Calculations on tetragonal lithium titanium oxide LiTiO2(001) surface (I41/amd, No. 141) with r2SCAN+rVV10 yield a workfunction of 2.29 eV.
With r²SCAN, we obtain for tetragonal Mn-Ga-Sn compound MnGaSn(001) surface (I4/mmm, No. 139) a workfunction of 4.66 eV.
Calculations on orthorhombic Ba-Mg-Zn compound BaMgZn2(101) surface (Pnma, No. 62) with r²SCAN yield a workfunction of 2.39 eV.
With GGA-PBEsol, we obtain for the (100) surface of Y3RuGe2 (Pnma) a workfunction of 3.39 eV.
With r²SCAN, we obtain for the (211) surface of Th2Pd (I4/mcm) a workfunction of 3.39 eV.
Calculations on bct Sn(101) surface (I4/mmm, No. 139) with r²SCAN yield a workfunction of 4.04 eV. Experiment gives Sn (I41/amd) a work function of 4.37 eV.
With r²SCAN, we obtain for monoclinic Pd-Cu compound Pd4Cu3(20-3) surface (C2/m, No. 12) a workfunction of 4.97 eV.
Calculations on the (111) surface of Pt4Si (P4/nmm) with r2SCAN+rVV10 yield a workfunction of 5.28 eV.
With r²SCAN, we obtain for hexagonal iridium antimonide IrSb(10-10) surface (P63/mmc, No. 194) a workfunction of 4.83 eV.
Calculations on hexagonal hafnium gallium carbide Hf4GaC3(10-12) surface (P63/mmc, No. 194) with r²SCAN yield a workfunction of 3.58 eV.
Calculations on triclinic Ca-Rh-In compound Ca4RhIn(1-20) surface (P-1, No. 2) with r²SCAN yield a workfunction of 2.91 eV.
With r²SCAN, we obtain for Fe2Mo Laves phase(10-10) surface (P63/mmc, No. 194) a workfunction of 4.30 eV.
With GGA-PBEsol, we obtain for orthorhombic Sr-Ga compound Sr2Ga(001) surface (Pnma, No. 62) a workfunction of 2.56 eV.
With r2SCAN+rVV10, we obtain for rhombohedral cobalt telluride Co3Te8(10-10) surface (R-3, No. 148) a workfunction of 4.80 eV.
With r²SCAN, we obtain for orthorhombic Li-Mg-Ag compound LiMg2Ag2(130) surface (Cmcm, No. 63) a workfunction of 3.28 eV.
Calculations on orthorhombic manganese aluminum boride Mn3Al2B2(150) surface (Cmmm, No. 65) with r²SCAN yield a workfunction of 4.94 eV.
With r²SCAN, we obtain for tetragonal neodymium rhodium palladium boride Nd2Rh2Pd4B(103) surface (P4/mmm, No. 123) a workfunction of 3.54 eV.
Calculations on rhombohedral Li-Ca-Cu compound Li2Ca2Cu15(10-11) surface (R-3m, No. 166) with r²SCAN yield a workfunction of 3.66 eV.
Calculations on orthorhombic scandium titanium nitride Sc3TiN4(201) surface (Cmmm, No. 65) with r²SCAN yield a workfunction of 2.49 eV.
With r²SCAN, we obtain for hexagonal Zr-Co-Ga compound Zr6CoGa2(10-10) surface (P-62m, No. 189) a workfunction of 3.74 eV.
Calculations on the (110) surface of Zr2CO (C2/c) with r²SCAN yield a workfunction of 3.25 eV.
Calculations on the (01-15) surface of Li2SrZn2Si2 (R-3m) with r²SCAN yield a workfunction of 2.95 eV.
Calculations on orthorhombic scandium niobium carbide ScNb3C4(201) surface (Cmmm, No. 65) with r²SCAN yield a workfunction of 3.59 eV.
With r²SCAN, we obtain for orthorhombic tungsten germanide WGe2(102) surface (Pnma, No. 62) a workfunction of 4.50 eV.